First-principles data

According to r²SCAN, Sr3Ca4Al7 (space group R-3m) has a density of 2.61 g/cc, a cohesive energy Ec of 3.02 eV/atom and a DOS at the Fermi level of 0.62 per eV per atom.
At the r²SCAN level, Li₂CaC (space group No. 166) shows a density of 2.02 g/cc, a formation energy ΔEcp relative to the most competing phases of 536 meV atom⁻¹, a cohesive energy Ec of 2.80 eV/atom and a DOS at the Fermi level of 0.09 per eV per atom.
At the r²SCAN level, Ba2YbRuO6 (space group Fm-3m) shows an average volume per atom of 14 Å3/atom.
At the r²SCAN level, Co₄Fe₅Ge₃O₁₆ (space group No. 8) shows a computed Eg (direct) of 0.57 eV.